Computed values

Q: What does LDA give for GaZn3Y4 (space group #166) (+3.6% [1-100] uniaxial strain, lateral dimensions fixed)?
A: The density of states N(E) averaged over approximately EF ± 0.2 eV is 0.965 states/eV per atom.

Task: estimate the r2SCAN result for Al5CoNi4 (space group #123) (remark: doubtful).
Answer: density of states N(E) averaged over approximately EF ± 0.2 eV 0.426 states/eV per atom